Computed values

- gaseous Co(vtms)(CO)2(NO), name: dicarbonyl(nitrosyl)(vinyltrimethylsilane)cobalt: ωB97X-D3(BJ) ZPE 4.908 eV
- Pmc21 MgZnO₂ doped with 1.3×10^21 cm^-3 Sb on Mg sites (6.25% substitution), ordered alloy, neutral dopants (periodic supercell), pristine r2SCAN lattice, site symmetry C_s, spin-orbit coupling excluded: TASK on r2SCAN geometries (remark: not checked against measurements; another form is close in energy, and other methods may prefer it; one dopant per cell can't show mixed charge states) number of conduction electrons per impurity atom 1
- 2H-AlN, Nᵢ–Zr_Al pair, charge +1, spin 1/2, about C1 symmetry, nucleus: Zr with 6 N at 2.03 to 2.66 Å, part of the defect, 2.06 Å from the atom with the most spin: HSE f-orbital spin population in the atom's PAW sphere 0.001 electrons
- CuAu-I ordered InGaAs2 (P-4m2), Be on Ga's site next to Si on In's site, In and Ga in alternate (001) planes (the real alloy is mostly random), charge 0, C1 symmetry, local vibrational mode: the highest of 6: r²SCAN proportion of the vibrational mode's kinetic energy localised on the beryllium of the defect 0.93, mode kinetic energy fraction on As at 2.30 Å from the defect Be atom (higher value of 2 such neighbors) 0.03, kinetic energy distribution (KED) fraction for the more weakly contributing of 2 As atoms located 2.30 Å from the defect Be 0.03, polar angle θ of the displacement relative to c (defect Be) 47 degrees
- amorphous In-Ga-Zn-O (In:Ga:Zn = 5:1:6), O atom (bonded to 1 In, 1 Ga and 2 Zn; 2.57 Å from the defect) at an O vacancy with one H 2.7 Å away (charge -1; as H on metal; the missing O was bonded to 2 In and 2 Zn; the metals nearest to the vacant site are In at 1.7 Å, Zn at 1.9 Å, In at 2.0 Å, Zn at 2.7 Å and Ga at 3.6 Å): r²SCAN (remark: not checked against measurements; a learned potential made the glass; it may ionize in a larger cell; metals trap two of the electrons, and in HSE06 such forms are almost never as stable as charge +1; without the cell's charged background, about 0.2 eV higher per unit of positive charge; with the core hole its sign may differ) initial-state contribution to the O 1s binding energy shift from the average over O atoms in the defect-free film 0.47 eV, defect-induced initial-state shift in the O 1s binding energy of the same atom -0.03 eV
- elementary step HCOOH(ads) → HCOO(ads) + H(ads) on Mo(110) at a toluene precoverage of 1.1 nm⁻², lateral cell area: 1.75 nm²: optB88-vdW//rev-vdW-DF2 (remark: the same calculation in rev-vdW-DF2 missed its lab check on clean surfaces' barriers; any barrier to entering the layer is left out) apparent activation energy relative to the gas-phase reactant -1.11 eV
- OH/H-terminated GaN(10-10) (OH on every top Ga, H on every top N) with 1.0 HF nm⁻² adsorbed, A = 0.99 nm² per surface cell: r2SCAN+rVV10 (remark: a rebuilt layer, which a real surface needn't reach) ⟨q_Bader⟩, added F, CN_Ga = 1 -0.77 e, average F–Ga bond length of added F bonded to 1 Ga 1.783 Å
- BeTe (F-43m), stretched along [110], otherwise unconstrained: r²SCAN true tensile stress at 30% strain 11.5 GPa, true tensile stress at 32.5% strain 11.2 GPa